Calculated properties

Formula & Case & Functional & Remark & Result \\
\hline
aqueous cleavage of the Si-Sb bond of SiH2(OH)-SbH2 (a cluster model of antimony-doped silicon) by acid hydrolysis with H3O⁺ & microsolvated by 3 extra waters, 1 mol/L etchant, associative route & DLPNO-CCSD(T)/CBS//B3LYP-D4 plus ωB97M-V/SMD solvation & this method missed its lab check; probably too high, as the hydronium must stay beside the bond & Gibbs energy barrier at 25 °C (largest rise from the reactants or any minimum reached first) 114.2 kJ/mol; log10 of the Eyring rate per bond in s⁻¹ (25 °C, 1 mol/L of etchant) -7.2 \\
Si-Si oxidation in the SiH(SiH$_{3}$)$_{2}$-SiH$_{3}$ silicon cluster model by H$_{2}$O$_{2}$(aq) & 1 further explicit water, etchant at 1 mol/L, an alternative to the lowest path found, one-step oxidation & PBE0-D3(BJ)/SMD//B3LYP-D4 & this method missed its lab check & Gibbs energy barrier at 25 °C (largest rise from the reactants or any minimum reached first) 144.5 kJ/mol \\
hydrolysis of the Ge–Si bond in the SiGe cluster model Ge(SiH$_{3}$)(OH)$_{2}$-SiH$_{3}$ by H2O in aqueous solution & +6 explicit H2O, pure H2O, associative, not the lowest path found & PBE0-D3(BJ)/SMD//B3LYP-D4 & this method missed its lab check; the vibrations don't confirm a saddle; ωB97M-V's barriers for Ge and SiGe are far above those from measured etch rates & Gibbs energy barrier at 25 °C (largest rise from the reactants or any minimum reached first) 141.9 kJ/mol \\
aqueous cleavage of the Si-N bond of Si(OPO(OH)2)(OH)2-NHSiH3 (a cluster model of nitride in phosphoric acid) by HF with H3PO4 & 3 additional explicit water molecules, 1 M preassociated etchant, associative pathway & ωB97M-V/SMD//B3LYP-D4 & this method missed its lab check; ωB97M-V's Si-N barriers are far below those from measured etch rates & Gibbs energy barrier at 25 °C (largest rise from the reactants or any minimum reached first, even off the path) 63.7 kJ/mol; log10 of the Eyring rate per bond in s⁻¹ (25 °C, 1 mol/L of preassociated etchant) 1.6 \\
Si-Ge bond breaking by OH⁻(aq) in SiGe modeled as a Si(OH)F$_{2}$-GeH$_{3}$ cluster & microsolvated by 3 extra waters, 1 mol/L etchant, associative route & r²SCAN-D4/SMD//B3LYP-D4 & this method missed its lab check; ωB97M-V's barriers for Ge and SiGe are far above those from measured etch rates & Gibbs energy barrier at 25 °C (largest rise from the reactants or any minimum reached first) 43.3 kJ/mol; log10 of the Eyring rate per bond in s⁻¹ (25 °C, 1 mol/L of etchant) 5.2 \\
aqueous cleavage of the Si-Si bond of SiH(OSiH3)2-SiH3 (a cluster model of silicon's native oxide) by HF with H3O⁺ & with 3 additional explicit waters, etchant as a preformed complex at 1 M, direct adduct-free alternative to the lowest pathway located & PBE0-D3(BJ)/SMD//B3LYP-D4 & this method missed its lab check & Gibbs energy barrier at 25 °C (largest rise from the reactants or any minimum reached first) 134.7 kJ/mol \\
aqueous-phase rupture of the Si–O linkage by H$_{3}$PO$_{4}$ in tin silicate modeled as the cluster SiF$_{3}$-OSn(OH)$_{3}$ & microsolvated by 3 extra waters, 1 mol/L etchant, associative route & r²SCAN-D4/SMD//B3LYP-D4 & this method missed its lab check; the metal has fewer neighbors than in many solids, so may react far more easily than its film; the metal may hold too few waters; forms with a further bridge, which can be much lower, were left out & Gibbs energy barrier at 25 °C (largest rise from the reactants or any minimum reached first) 38.3 kJ/mol; log10 of the Eyring rate per bond in s⁻¹ (25 °C, 1 mol/L of etchant) 6.1 \\
Si–N bond rupture upon H$_{3}$PO$_{4}$ attack on the silicon nitride model compound Si(NH$_{2}$)$_{2}$(OH)-NHSiH$_{3}$ in aqueous media & no further explicit solvent waters, etchant at 1 M, associative pathway & r²SCAN-D4/SMD//B3LYP-D4 & this method missed its lab check; probably overstates the barrier, as another protonated group would leave first; ωB97M-V's Si-N barriers are far below those from measured etch rates & Gibbs energy barrier at 25 °C (largest rise from the reactants or any minimum reached first) 43.3 kJ/mol; log10 of the Eyring rate per bond in s⁻¹ (25 °C, 1 mol/L of etchant) 5.2 \\
aqueous-phase reaction of OH⁻ with SiF$_{3}$-SiH$_{2}$F (Si cluster model) that breaks the Si-Si bond & microsolvated by 3 extra waters, 1 mol/L etchant, associative route & ωB97M-V/C-PCM//B3LYP-D4 & this method missed its lab check & Gibbs energy barrier at 25 °C (largest rise from the reactants or any minimum reached first) 75.5 kJ/mol; log10 of the Eyring rate per bond in s⁻¹ (25 °C, 1 mol/L of etchant) -0.4 \\
aqueous HF etching of the Si–O bond in Si(C(CH$_{3}$)$_{3}$)(OH)$_{2}$-OSiH$_{3}$ together with H$_{3}$O⁺, a cluster model of a low-κ film or silane monolayer & 1 M pre-complexed etchant, +3 explicit H2O, associative route, alternative to the lowest route found & LC-ωPBE-D3(BJ)/SMD//B3LYP-D4 & this method missed its lab check & Gibbs energy barrier at 25 °C (largest rise from the reactants or any minimum reached first) 80.3 kJ/mol \\
NH$_{3}$-induced splitting of Si(OSiH$_{3}$)$_{3}$-OH (SiO$_{2}$ model cluster) at its Si–O bond under aqueous conditions & 3 additional explicit water molecules, 1 M etchant, associative pathway, not the lowest path found & PBE0-D3(BJ)/SMD//B3LYP-D4 & this method missed its lab check & Gibbs energy barrier at 25 °C (largest rise from the reactants or any minimum reached first) 126.0 kJ/mol \\
H$_{3}$PO$_{4}$-induced splitting of Sn(OH)-OSnOH (SnO model cluster) at its Sn–O bond under aqueous conditions & microsolvated by 3 extra waters, 1 mol/L etchant, metal binds the entering ligand first & ωB97M-V/SMD//B3LYP-D4 & this method missed its lab check; rough, as its top isn't a saddle; the metal has fewer neighbors than in many solids, so may react far more easily than its film; the metal may hold too few waters; ωB97M-V's barriers on metals are below measured ones; forms with a further bridge, which can be much lower, were left out & Gibbs energy barrier at 25 °C (largest rise from the reactants or any minimum reached first) 28.5 kJ/mol; log10 of the Eyring rate per bond in s⁻¹ (25 °C, 1 mol/L of etchant) 7.8 \\